transition-state theory on rev-vdW-DF2//r²SCAN+rVV10 (no better than guessing on published processes) run on wurtzite CoO(0001) with 5.7 bridging OH per nm² (a model of cobalt's native oxide) versus amorphous SiO2 with 4.1 OH per nm², initial uptake of tetraisopropoxohafnium with no inhibitor, precursor at 10 Pa (remark: this method missed its lab check on sticking probabilities; first steps on ideal surfaces, not a film's selectivity; one patch of a glass that a learned potential made; the slab has a lower form; this approach missed its lab check on selectivity; this method nearly closes the oxide's gap; uptake on oxidised Co may be too high) finished: orders of magnitude in uptake-rate ratio, oxidized Co over SiO2, at 150 °C = 0.0, orders of magnitude in uptake-rate ratio, oxidized Co over SiO2, at 250 °C = 0.0, orders of magnitude in uptake-rate ratio, oxidized Co over SiO2, at 350 °C = 0.2